HSE predicts that the (11$\bar{2}$0) facet of CaAuSb (space group P6$_{3}$mc) (thickness t = 4.6 Å) has a theoretical smallest valence-to-conduction band gap at the same k-point of 0.700 eV.

GGA-PBEsol gives Bi substituting for Ir in NbIr (space group P4/mmm) (1 in 16) (remark: doubtful) a substitution energy of 1.72 eV.

BEEF-vdW predicts that Zr$_{3}$TiN$_{4}$ (space group P$\bar{1}$) has an electronic DOS in a window of about ±0.4 eV centered on the Fermi energy of 0.397 states/eV per atom.

r²SCAN gives the (11-20) surface of SrLaIn (space group P63/mmc) (11.2 Å film) a surface energy per unit area of 0.82 J m-2.